Calculations on Cs3PaSe4 [Cmmm] with r2SCAN+rVV10 shifted to the HSE06 gap yield a calculated onset above band gap of 0.28 eV, an onset of direct absorption at 10 per μm of 2.89 eV, a direct absorption at 589 nm of 0.00 per μm and an efficiency of an ideal solar cell 0.5 μm thick by direct absorption of 11.4 %. With r²SCAN, we obtain for Pt12 Sc1 Sn3 [P4/mmm, #123] a nearest neighbours (Pt–Pt) of 2.81 Å, a nearest neighbours (Sc–Pt) of 2.81 Å and a nearest neighbours (Pt–Sn) of 2.84 Å.